{"formula": "rhodium aluminide", "case": "(110)-oriented slab, approximately 8 Å thick, with Ti on the outermost Al sites", "xc": "PBE", "near-Fermi-level density of states (DOS, window half-width ≈ 0.2 eV) [states/eV per atom]": 0.824}
{"formula": "ordered AlSb0.5As0.5", "sg": "P4mm", "case": "2D slab, layer count 4", "xc": "LDA", "near-Fermi-level density of states (DOS, window half-width ≈ 0.2 eV) [states/eV per atom]": 0.094}
{"formula": "eta-AuSn4(110) slab", "sg": "Ccce", "case": "5.7 Å thick layer", "xc": "r2SCAN", "remark": "doubtful", "near-Fermi-level density of states (DOS, window half-width ≈ 0.2 eV) [states/eV per atom]": 0.390}
{"formula": "CoNiAl2", "sg": "P4/mmm", "case": "(110) surface, 10.2 Å film", "xc": "PBE", "near-Fermi-level density of states (DOS, window half-width ≈ 0.2 eV) [states/eV per atom]": 0.538, "near-EF spin polarization [%]": 13.96, "maximum atom-resolved spin moment [μB]": 0.398}
{"formula": "RuNiAl2", "sg": "P4/mmm", "case": "(110) surface, 10.5 Å film", "xc": "LDA (VWN)", "near-Fermi-level density of states (DOS, window half-width ≈ 0.2 eV) [states/eV per atom]": 0.555}
{"formula": "PdNiSi2(010) slab", "sg": "Pmn21", "case": "10.7 Å thick layer", "xc": "vdW-DF", "near-Fermi-level density of states (DOS, window half-width ≈ 0.2 eV) [states/eV per atom]": 0.431}
{"formula": "α-NaHg(001) slab", "case": "10.7 Å thick layer", "xc": "PBEsol+D3(BJ)", "near-Fermi-level density of states (DOS, window half-width ≈ 0.2 eV) [states/eV per atom]": 0.365}
{"formula": "indium bismuthide(100) slab", "sg": "P4/nmm", "case": "12.4 Å thick layer", "xc": "PBE", "remark": "doubtful", "near-Fermi-level density of states (DOS, window half-width ≈ 0.2 eV) [states/eV per atom]": 0.568}
{"formula": "Ti2CN(10-10) slab", "sg": "R-3m", "case": "5.2 Å thick layer", "xc": "r2SCAN", "near-Fermi-level density of states (DOS, window half-width ≈ 0.2 eV) [states/eV per atom]": 0.574}
{"formula": "CaAl2C2", "sg": "P2/m", "xc": "PBEsol", "near-Fermi-level density of states (DOS, window half-width ≈ 0.2 eV) [states/eV per atom]": 0.270}
{"formula": "CaF2-type nickel disilicide", "xc": "LDA (VWN)", "near-Fermi-level density of states (DOS, window half-width ≈ 0.2 eV) [states/eV per atom]": 0.295, "⟨vF⟩ [10⁵ m/s]": 6.783}
{"formula": "Ca2CuO3", "sg": "Immm", "xc": "optB88-vdW", "near-Fermi-level density of states (DOS, window half-width ≈ 0.2 eV) [states/eV per atom]": 0.124}
{"formula": "Ti2CS MAX phase", "xc": "LDA", "near-Fermi-level density of states (DOS, window half-width ≈ 0.2 eV) [states/eV per atom]": 0.240}
{"formula": "BaCoNiAs2", "sg": "I-4m2", "case": "(100) surface, 8.1 Å film", "xc": "PBE", "near-Fermi-level density of states (DOS, window half-width ≈ 0.2 eV) [states/eV per atom]": 0.687, "near-EF spin polarization [%]": 10.77, "maximum atom-resolved spin moment [μB]": 0.358}
{"formula": "B1 germanium carbide(001) slab", "case": "10.8 Å thick layer", "xc": "r2SCAN", "near-Fermi-level density of states (DOS, window half-width ≈ 0.2 eV) [states/eV per atom]": 0.302}
{"formula": "ordered PtGe0.5Si0.5(100) slab", "sg": "Pmma", "case": "4.9 Å thick layer", "xc": "vdW-DF-C09", "near-Fermi-level density of states (DOS, window half-width ≈ 0.2 eV) [states/eV per atom]": 0.173}
{"formula": "ordered Ta0.5Nb0.5", "sg": "P21/m", "xc": "PBEsol", "near-Fermi-level density of states (DOS, window half-width ≈ 0.2 eV) [states/eV per atom]": 1.337, "G_VRH [GPa]": 55.03, "VRH Young's modulus [GPa]": 151.0, "Poisson's ratio νH in the Hill approximation": 0.372, "longitudinal acoustic velocity (polycrystalline average) [km s⁻¹]": 4.572, "transverse sound velocity vt of the polycrystalline aggregate [km s⁻¹]": 2.062}
{"formula": "Li4Mg2AuGa", "sg": "R3m", "case": "(11-20) surface, 6.9 Å film", "xc": "RPBE+D3", "remark": "doubtful", "near-Fermi-level density of states (DOS, window half-width ≈ 0.2 eV) [states/eV per atom]": 0.494}
{"formula": "PdNi5", "case": "(100)-oriented slab, approx. thickness: 8 Å, orientation: {110} (parent cubic basis), substitution: Co for outermost Ni", "xc": "PBE", "near-Fermi-level density of states (DOS, window half-width ≈ 0.2 eV) [states/eV per atom]": 1.304, "near-EF spin polarization [%]": -77.20, "maximum atom-resolved spin moment [μB]": 1.949}
{"formula": "Al3Ag(111) slab", "sg": "Pm-3m", "case": "18.8 Å thick layer", "xc": "RPBE", "remark": "doubtful", "near-Fermi-level density of states (DOS, window half-width ≈ 0.2 eV) [states/eV per atom]": 0.401}
{"formula": "VW3Si8(010) slab", "sg": "Immm", "case": "3.9 Å thick layer", "xc": "PBE", "near-Fermi-level density of states (DOS, window half-width ≈ 0.2 eV) [states/eV per atom]": 1.083}
{"formula": "AlNbN2(11-20) slab", "sg": "R-3m", "case": "7.2 Å thick layer", "xc": "r2SCAN", "near-Fermi-level density of states (DOS, window half-width ≈ 0.2 eV) [states/eV per atom]": 0.306}
{"formula": "CoCuAl(110) slab", "sg": "F-43m", "case": "7.7 Å thick layer", "xc": "LDA", "near-Fermi-level density of states (DOS, window half-width ≈ 0.2 eV) [states/eV per atom]": 0.950, "near-EF spin polarization [%]": -64.76, "maximum atom-resolved spin moment [μB]": 1.562}
{"formula": "hcp cobalt(0001) slab", "sg": "P63/mmc", "case": "15.8 Å thick layer", "xc": "LDA", "near-Fermi-level density of states (DOS, window half-width ≈ 0.2 eV) [states/eV per atom]": 0.925, "near-EF spin polarization [%]": -59.22, "maximum atom-resolved spin moment [μB]": 1.639}
{"formula": "ε-Au3In(100) slab", "case": "7.1 Å thick layer", "xc": "PBEsol", "near-Fermi-level density of states (DOS, window half-width ≈ 0.2 eV) [states/eV per atom]": 0.435}
{"formula": "W3Mo", "sg": "R-3m", "xc": "PBE", "near-Fermi-level density of states (DOS, window half-width ≈ 0.2 eV) [states/eV per atom]": 0.496, "⟨vF⟩ [10⁵ m/s]": 7.533}
{"formula": "ZrAgGe(001) slab", "sg": "I4/mmm", "case": "21.5 Å thick layer", "xc": "PBEsol", "near-Fermi-level density of states (DOS, window half-width ≈ 0.2 eV) [states/eV per atom]": 0.411}
{"formula": "C11b tungsten disilicide(101) slab", "case": "12.0 Å thick layer", "xc": "PBEsol", "near-Fermi-level density of states (DOS, window half-width ≈ 0.2 eV) [states/eV per atom]": 0.438}
{"formula": "hafnium ditelluride", "sg": "P-3m1", "case": "2D slab, layer count 2", "xc": "r2SCAN", "near-Fermi-level density of states (DOS, window half-width ≈ 0.2 eV) [states/eV per atom]": 0.213}
{"formula": "CoCu(11-20) slab", "sg": "P-6m2", "case": "8.6 Å thick layer", "xc": "PBE", "near-Fermi-level density of states (DOS, window half-width ≈ 0.2 eV) [states/eV per atom]": 1.018, "maximum atom-resolved spin moment [μB]": 1.772}
{"formula": "bcc iron(001) slab", "sg": "Im-3m", "case": "9.8 Å thick layer", "xc": "PBE", "near-Fermi-level density of states (DOS, window half-width ≈ 0.2 eV) [states/eV per atom]": 1.078, "near-EF spin polarization [%]": -15.43, "maximum atom-resolved spin moment [μB]": 3.087}
{"formula": "AgPdAl2", "sg": "Fm-3m", "xc": "LDA", "near-Fermi-level density of states (DOS, window half-width ≈ 0.2 eV) [states/eV per atom]": 0.212, "⟨vF⟩ [10⁵ m/s]": 12.43}